Computed values

Compound	Symmetry	Theory	Result
BiMg2VO6	Cmcm	r2SCAN + spin-orbit coupling	r2SCAN+SOC band gap 3.42 eV
K4BiPu3O12	I4/mmm	DFT-r2SCAN	shortest Pu–O bond length 1.98 Å; shortest Bi–O bond length 2.28 Å; shortest K–O bond length 3.04 Å
YIr3P2	C2/m	DFT-r2SCAN	N(EF) with SOC 0.21 per eV per atom; cohesive energy Ec including the spin-orbit interaction 5.95 eV atom⁻¹
BiCo2BP2O10	P21/m	r2SCAN+U	ratio of bulk modulus to shear modulus 2.01; longitudinal sound velocity vL 6.04 km/s; shear sound velocity 3.31 km/s; average elastic wave velocity vm 3.69 km/s; TD 494 K; κ_min 1.4 W/(m·K)
C12H12BrNO5	P21	r2SCAN+rVV10	formation energy per atom -0.2 eV atom⁻¹
Sr5Zn4In	P4/mmm	DFT-r2SCAN	hyperbolic bandwidth 0.00 eV; average interband ε₂ between 800 and 2500 nm 25
Ba2Ca3Si7	P-62m	DFT-r2SCAN	σ_abs/V for a small spherical nanoparticle in water at λ = 400–700 nm 10 μm²/μm³; σ_abs/V for a small spherical nanoparticle in water at λ = 700–1350 nm 6.7 μm²/μm³
MgGeF4	C2	r2SCAN+rVV10	formation energy per atom -3.0 eV atom⁻¹
ZnInGaTe2S2	C2	DFT-HSE06	computed band gap 1.8 eV
TaNiIrPt	I-4m2	DFT-r2SCAN	interband imaginary permittivity ε″ at 3 eV 25; interband imaginary permittivity ε″ at 5 eV 11
LiBa3RuIrO9	P63mc	DFT-r2SCAN	energy above hull (E_hull) 0.0 meV atom⁻¹; cohesive energy 5.21 eV atom⁻¹; D_calc 6.87 g/cm^3; formation energy per atom including spin-orbit coupling -2.106 eV atom⁻¹
Sc2Mg2Tc	I4/mmm	DFT-r2SCAN	volume 21 Å³/atom
Y2HfFe9	R-3m	DFT-r2SCAN	net magnetization 1.23 T; spin polarization P at the Fermi energy -49 %
C20H28Ag2N4O10S2	P-1	r2SCAN+rVV10	elastic modulus c45 -1.9 GPa; elastic modulus c46 -0.2 GPa; elastic modulus c56 -0.8 GPa
Ni2SnP	Pnma	DFT-r2SCAN	unscreened plasma frequency 4.45 eV; root-mean-square Fermi velocity 6.07 ×10⁵ m/s; bulk resistivity × electron mean free path 15.6 ×10⁻¹⁶ Ω m²; plasma frequency along the direction where it is lowest 3.20 eV; largest principal plasma frequency 5.86 eV; ρλ along the most favorable axis 9.76 ×10⁻¹⁶ Ω m²
EuNiH3	Pm-3m	DFT-r2SCAN	electric field gradient Vzz at Eu 0.00 ×10²¹ V/m²; electric field gradient Vzz at Ni 0.00 ×10²¹ V/m²; electric field gradient Vzz at H 0.21 ×10²¹ V/m²; ηQ(H) 0.00; absolute value of eQV_zz/h at the hydrogen nucleus 0.015 MHz; highest zero-field quadrupole resonance frequency of the H nuclei 0.011 MHz